compound, symmetry, case, method, remark, result, observed
tetragonal FeIrO4, I4_1md, "substitutional Ga impurity at the Fe site (Ga_{Fe}), 1 in 4", vdW-DF-cx, doubtful: it includes the strain energy of another functional's geometry, substitution energy -0.6 eV, -
orthorhombic B3Si, Imma, "substitutional S impurity at the Si site (S_{Si}) (site 2 of 2), 1 in 8", LDA, doubtful: it includes the strain energy of another functional's geometry, substitution energy -0.4 eV, -
monoclinic Sc4N2Se3, C2/m, "(010) surface, 3.7 Å film", HSEsol, -, calculated band gap 3.6 eV, -
monoclinic TiTa2W2Mo4, C2/m, "(100) surface, 6.4 Å film", HISS, -, calculated band gap 0.0 eV, -
Pt2Te2Se3S5, P1, -, r2SCAN+rVV10, -, shear modulus (Hill average) 17.90 GPa; Young's modulus (Hill average) 46.11 GPa; Poisson's ratio (Hill average) 0.288; energy of mixing from PtTeSe4 and PtTeS4 in the C2/m structure 0.036 meV/atom, -
rhombohedral Sc8C3N, R-3m, "neutral vacancy on the N sublattice (V_{N}), 48-atom cell, from the pure elements", r2SCAN, -, defect formation energy 4.6 eV, -
tetragonal Y2TaPd9, P4/mmm, "neutral Ta-on-Pd antisite (Ta_{Pd}) (site 4 of 4), 24-atom cell, from the pure elements", r2SCAN, -, defect formation energy 2.4 eV, -
monoclinic ordered In0.125Ga0.625Al0.25P, Pm, "neutral native P interstitial (P_{i}), 32-atom cell", r2SCAN, -, largest shift of a host atom 0.663 Å, -
tetragonal ordered InP0.25As0.5Sb0.25, I-42m, "substitutional Ti impurity at the In site (Ti_{In}), 1 in 16", r2SCANh, doubtful, calculated widest gap near the Fermi level 0.699 eV, -
tetragonal ordered NbNiGe0.5Si0.5, P4mm, "substitutional Ta impurity at the Nb site (Ta_{Nb}) (next to 4 Ge, 4 Nb, 4 Ni and 1 Si), 1 in 8", vdW-DF-cx, -, density of states within about 0.4 eV of the Fermi level 0.701 states/eV per atom, -
rhombohedral Zr2Nb2C3, R-3m, "(11-20) surface, 8.0 Å film", r2SCAN, -, surface energy 2.8 J/m2, -
monoclinic ordered Hf0.25Zr0.75O2, Pm, -, PBEsol, -, energy of formation -3.5 eV/atom, -
rhombohedral Cu3Al4, R3m, "(11-20) surface, 6.8 Å film", HSE06, -, calculated band gap 0.0 eV, -
Ca2Cu2Ga, Immm, "(100) surface, 6.3 Å film", PBEsol, -, work function 3.0 eV, -
3C-SiC, F-43m, "substitutional S impurity at the C site (S_{C}), 1 in 27", PBEsol, -, calculated widest gap near the Fermi level 1.161 eV; calculated gap between filled and empty levels 0.034 eV, "undoped SiC (3C, F-43m): band gap 2.36 eV (approximate)"
β-MgMoO4, -, "substitutional Ga impurity at the Mg site (Ga_{Mg}) (site 1 of 2), 1 in 8", PBEsol, -, substitution energy 3.9 eV, -
trigonal NaBa3Ta2O9, P-3m1, "neutral vacancy on the O sublattice (V_{O}) (next to 1 Ta), 45-atom cell", HISS, -, density of states within about 0.4 eV of the Fermi level 0.385 states/eV per atom, -
Co2Pt3Ni4, C2/m, -, PET-OMat-S (machine-learned potential), -, bulk modulus 193 GPa, -
2H-BaNiO3, -, "(11-20) surface, 8.4 Å film", PBEsol, -, surface energy 0.9 J/m2, -
Na2PtSe2, Cmc21, "(100) surface, 7.4 Å film", r2SCAN+rVV10, -, surface energy 0.9 J/m2, -
SrSnP2O8, C2/m, "As substituting for P, 1 in 6", HISS, -, calculated widest gap near the Fermi level 6.653 eV; calculated gap between filled and empty levels 6.653 eV, "undoped SrSnP2O8 (phase not stated): optical gap 3.76 eV (UV absorption edge, UV-Vis absorption)"
orthorhombic TlCO2H, Pnna, "(001) surface, 5.8 Å film", PBEsol, -, surface energy 0.2 J/m2, -
Co4Ni, C2/m, "(100) surface, 3.5 Å film", MEAM (force field), -, surface energy 1.9 J/m2, -
B6As5Sb, Pm, -, M06-HF, -, calculated widest gap near the Fermi level 5.405 eV; calculated gap between filled and empty levels 5.405 eV, -